Calculated properties

Al3 Ga4 In3 P4 Sb6 (Cm, No. 8), pressurized to 1.5 GPa by HSE06 -> longest distance from Ga to its first shell of neighbours 2.611 Å, change in volume -2.455 %
In2Al5GaTe4S4 (Cm), +1.2% biaxial strain in the (100) plane by HSE06+D3 -> longest distance from Ga to its first shell of neighbours 2.510 Å, strain normal to the (100) plane -0.831 %
Ga4AlP2As3 (Imm2), +2.4% biaxial strain in the (010) plane by r2SCAN -> longest distance from Ga to its first shell of neighbours 2.485 Å, strain normal to the (010) plane -1.119 %
Al3 Ga1 P4 (Pmm2, No. 25), biaxial ε_∥ = -0.75%, (100) plane by PBEsol -> longest distance from Ga to its first shell of neighbours 2.358 Å, strain normal to the (100) plane 0.496 %